Formula; Theory; Remark; Result
NiPSe₃ in bilayer form; r2SCAN+rVV10; this method failed a lab check: work of separation; interfacial work of separation 0.274 J m⁻²
P21/m MoTe2(001) on P6/mmm SrPd5(10-10); r2SCAN+rVV10; -; "separation work 1.48 J m⁻²; minimum atom–atom distance between film and substrate 2.50 angstrom; V_CPD -0.58 eV"
scandium monosilicide (010) (Cmcm) on top of indium monosulfide (100) (Pnnm); r2SCAN+rVV10; this method failed a lab check: work of separation; separation work 1.61 J m⁻²
strontium (001) bonded to niobium monoboride (010); r2SCAN+rVV10; -; "ideal work of separation (W_sep) 1.40 J m⁻²; work of adhesion Wad (at most 2γ_metal) 0.84 J m⁻²; wetting angle 0 degrees; interlayer distance at the interface 2.73 angstrom"
Imma NiFe2O4(100) [spinel (110)] on P-43m Cu3TaSe4(110); r2SCAN+rVV10; -; "separation work 1.26 J m⁻²; minimum atom–atom distance between film and substrate 1.92 angstrom; interface dipole potential step ΔV 0.55 eV"
RbHoS₂ (10-14) (R-3m) on top of lanthanum oxyorthosilicate (010) (P2₁/c); r2SCAN+rVV10; -; "separation work 0.77 J m⁻²; minimum atom–atom distance between film and substrate 2.15 angstrom; interface dipole potential step ΔV 0.31 eV"
Sn(100) on Sr2TiO4(001) (K2NiF4 structure); r2SCAN+rVV10; this method failed a lab check: a work of adhesion's change between two substrates; "ideal work of separation (W_sep) 0.75 J m⁻²; work of adhesion Wad (at most 2γ_metal) 0.75 J m⁻²; wetting angle 75 degrees"
titanium aluminide (101) bonded to lithium fluoride (001); r2SCAN+rVV10; this method failed a lab check: a work of adhesion's change between two substrates; "ideal work of separation (W_sep) 0.33 J m⁻²; work of adhesion Wad (at most 2γ_metal) 0.33 J m⁻²; wetting angle 147 degrees"
Co₂MnSi (110) (Fm-3m) on top of nickel monoboride (111) (Cmcm); r2SCAN+rVV10; -; "separation work 3.68 J m⁻²; minimum atom–atom distance between film and substrate 1.98 angstrom; V_CPD -0.57 eV"
indium antimonide (110) (F-43m) on top of CdZnTe₂ (112) (P-4m2) [zincblende (110)], coincidence cell 2; r2SCAN+rVV10; -; "separation work 0.91 J m⁻²; d_min across the interface 2.62 angstrom; interfacial dipole shift -0.18 eV"
indium arsenide (110) (F-43m) on top of sodium phosphide (0001) (P6₃/mmc); r2SCAN+rVV10; -; "separation work 0.76 J m⁻²; minimum atom–atom distance between film and substrate 2.53 angstrom; interface dipole potential step ΔV 2.25 eV"
P-4m2 AlGaAs2(112) [zincblende (110)] on F-43m SiGe(110), fit 2; r2SCAN+rVV10; -; "separation work 2.38 J m⁻²; d_min across the interface 2.38 angstrom; interfacial dipole shift -0.39 eV"
I4/mmm TiH2(112) on Pm-3m YZn(110); r2SCAN+rVV10; -; "separation work 2.11 J m⁻²; minimum atom–atom distance between film and substrate 2.15 angstrom; V_CPD -0.56 eV"
silver phosphate (110) (P-43n) on top of nickel oxide (100) (Fm-3m); r2SCAN+rVV10; -; "separation work 1.13 J m⁻²; minimum atom–atom distance between film and substrate 2.09 angstrom; interface dipole potential step ΔV 0.21 eV"
magnesium oxide (100) (Fm-3m) on top of indium monoselenide (0001) (R3m); r2SCAN+rVV10; -; "separation work 0.30 J m⁻²; minimum atom–atom distance between film and substrate 3.22 angstrom; interface dipole potential step ΔV -0.26 eV"
calcium telluride (100) (Fm-3m) on top of tin dioxide (100) (P4₂/mnm); r2SCAN+rVV10; -; "separation work 0.62 J m⁻²; minimum atom–atom distance between film and substrate 2.33 angstrom; interface dipole potential step ΔV -1.10 eV"
gold (111) bonded to lead tungstate (101); r2SCAN+rVV10; this method failed a lab check: a work of adhesion's change between two substrates; "ideal work of separation (W_sep) 0.53 J m⁻²; work of adhesion Wad (at most 2γ_metal) 0.53 J m⁻²; wetting angle 125 degrees"
magnesium (10-11) (P6₃/mmc) on top of AgScSe₂ (10-12) (P-3m1); r2SCAN+rVV10; this method failed a lab check: work of separation; separation work 1.04 J m⁻²
Fm-3m Rh(100) on Pbca PdS2(001); r2SCAN+rVV10; this method failed a lab check: work of separation; separation work 2.18 J m⁻²
P-3m1 ZrSe2(0001) on Ama2 Sr2GeSe4(010); r2SCAN+rVV10; -; "separation work 0.30 J m⁻²; minimum atom–atom distance between film and substrate 3.18 angstrom; interface dipole potential step ΔV 0.69 eV"
lutetium tantalate (11-1) (P2/c) on top of indium niobate (11-1) (P2/c); r2SCAN+rVV10; -; "separation work 2.53 J m⁻²; minimum atom–atom distance between film and substrate 1.97 angstrom; interface dipole potential step ΔV 0.04 eV"
molybdenum (110) bonded to copper aluminum oxide (01−12); r2SCAN+rVV10; this method failed its lab check; "ideal work of separation (W_sep) 2.11 J m⁻²; work of adhesion Wad (at most 2γ_metal) 2.11 J m⁻²; wetting angle 112 degrees"
I4/mmm MoSi2(110) on P-1 Fe3Al2Si3(001); r2SCAN+rVV10; this method failed a lab check: work of separation; separation work 3.91 J m⁻²
titanium monosilicide (001) (Pnma) on top of rubidium auride (110) (Pm-3m); r2SCAN+rVV10; this method failed a lab check: work of separation; separation work 1.10 J m⁻²
iridium (111) bonded to Sn-terminated strontium stannate (010); r2SCAN+rVV10; this method failed a lab check: a work of adhesion's change between two substrates; "ideal work of separation (W_sep) 2.13 J m⁻²; work of adhesion Wad (at most 2γ_metal) 2.13 J m⁻²; wetting angle 106 degrees"
AlGaAs₂ (001) (P-4m2) [zincblende (100)] on top of ruthenium diphosphide (101) (Pnnm); r2SCAN+rVV10; -; "separation work 1.76 J m⁻²; minimum atom–atom distance between film and substrate 2.28 angstrom; interface dipole potential step ΔV -0.52 eV"
tantalum ditelluride (20-1) (C2/m) on top of HfIr₃ (111) (Pm-3m); r2SCAN+rVV10; -; "separation work 1.73 J m⁻²; minimum atom–atom distance between film and substrate 2.63 angstrom; V_CPD 0.05 eV"
copper indium diselenide (110) (I-42d) on top of aluminum arsenide (110) (F-43m); r2SCAN+rVV10; -; "separation work 1.52 J m⁻²; d_min across the interface 2.34 angstrom; interfacial dipole shift 0.01 eV"
titanium carbide (100) (Fm-3m) on top of platinum silicide (100) (Pnma); r2SCAN+rVV10; -; "separation work 2.55 J m⁻²; minimum atom–atom distance between film and substrate 1.84 angstrom; V_CPD -0.57 eV"
SrSn (010) (Cmcm) on top of barium titanate (110) (P4mm); r2SCAN+rVV10; this method failed a lab check: work of separation; separation work 1.03 J m⁻²
Zn₂PN₃ (100) (Cmc2₁) on top of hafnium oxide (110) (Fm-3m); r2SCAN+rVV10; -; "separation work 1.42 J m⁻²; minimum atom–atom distance between film and substrate 1.94 angstrom; interface dipole potential step ΔV 0.92 eV"
SrMg₂Sb₂ (0001) (P-3m1) on top of Gd₃BiO₃ (100) (C2/m); r2SCAN+rVV10; -; "separation work 1.02 J m⁻²; minimum atom–atom distance between film and substrate 1.98 angstrom; interface dipole potential step ΔV 0.25 eV"